Crystal & Space group & System & Functional & Remark & Result \\
\hline
Mg2V2O7 (110) & C2/m, no. 12 & 15.1 Å film & hybrid DFT (HSE06) & - & surface energy γ 0.5 J/m^2 \\
Ru2Co & P-3m1, no. 164 & point defect Fe_Ru, 1 in 18 & DFT (PBEsol) & doubtful & total magnetic moment per cell 7.852 μ_B \\
YTaN2 & P63/mmc & La substituting for Y, 1 in 8 & hybrid DFT (HSE06) & doubtful: it includes the strain energy of another functional's geometry & substitutional energy 1.7 eV \\
Sr5Sb4O15 & P-3m1 & - & hybrid DFT (HSE06) & - & calculated band gap 1.2 eV \\
CaHf4S8 & R-3m, no. 166 & point defect Nb_Hf (site 1 of 2), 1 in 8 & OFR2 & - & D(E) averaged from about 0.4 eV below to about 0.4 eV above E_F 0.314 states/eV per atom \\
FeB-type HfSi (001) & Pnma, no. 62 & 10.4 Å film & SevenNet-l3i5 (machine-learned potential) & - & surface energy γ 2.1 J/m^2 \\
VMoMn4 & F-43m, no. 216 & neutral vanadium on the Mo site, 24-atom cell, from the pure elements & DFT (r2SCAN) & - & E_f -0.1 eV \\
BaMgAl2Si (010) & Imm2, no. 44 & 9.2 Å film & SCAN+rVV10 & doubtful & D(E) averaged from about 0.2 eV below to about 0.2 eV above E_F 0.573 states/eV per atom \\
CaGeO3 & R-3 & (11-20) surface, 7.7 Å film & DFT (LDA) & - & calculated min. direct gap 2.664 eV \\
Mg2GeSi2O8 & C2/m & - & PBEsol+D3 & - & calculated widest gap in the density of states around E_F 3.441 eV; calculated HOMO-LUMO energy gap ΔE_HL 3.441 eV \\
MgLa3Ag4 & P4/mmm, no. 123 & neutral point defect Mg_La (12-fold site), 32-atom cell, from the pure elements & rMS-RPBEl & doubtful: it includes the strain energy of another functional's geometry & E_f 0.1 eV \\
Cr5Al (010) & Cmmm, no. 65 & 12.1 Å film & DFT (PBEsol) & doubtful & D(E) averaged from about 0.2 eV below to about 0.2 eV above E_F 0.739 states/eV per atom; spin polarization P close to the Fermi level -3.38 %; maximum local spin moment 2.316 μ_B \\
Mg3BN3 (110) & P4/mmm, no. 123 & 10.9 Å film & DFT (PBEsol) & - & surface energy γ 0.8 J/m^2 \\
RaPo3 (100) & P4/mbm, no. 127 & 12.3 Å film & DFT (r2SCAN) & - & ionization potential 4.8 eV \\
Pb2ZrSnO6 & R3, no. 146 & - & DFT (r2SCAN) & - & heat of formation -2.2 eV/atom \\
HfZr5In4 & P4/mmm & - & DFT (r2SCAN) & - & mean atomic volume 22 Å^3/atom \\